Simulation summary

compound, symmetry, system, theory, remark, E_surf [J m-2]
ordered Mg0.5Zn0.5S0.5Se0.5, "R3m, no. 160", "(11-20) face, 6.0 Å thin film", vdW-DF-cx, doubtful: it includes the strain energy of another functional's geometry, 0.7
La3CoGa3Ge2, "P-62m, no. 189", "(10-10) face, 6.2 Å thin film", HSE06, doubtful: it includes the strain energy of another functional's geometry, 1.0